Computed values

- wurtzite GaN in P63mc, hexagonal, complex of a missing Ga atom and an O dopant on a N site, charge 0, spin 1, about Cs symmetry, nucleus: Ga with 4 N at 1.87 to 1.99 Å, 3.3 Å from the atom with the most spin, mean of 2 alike: DD-PBE0 on HSE06 geometries (remark: the ground state is unsure; the isotropic part lacks core polarization) A_iso(⁶⁹Ga) -11.2 MHz, Ga-69 dipolar hyperfine constant A_dip (A∥ = A_iso + 2A_dip) -0.30 MHz